Simulation summary

crystal, symmetry, functional, average electron effective mass [m_0]
spinel zinc rhodate, -, r2SCAN, 0.59
MgCl2·H2O, Pnma, r2SCAN+rVV10, 0.40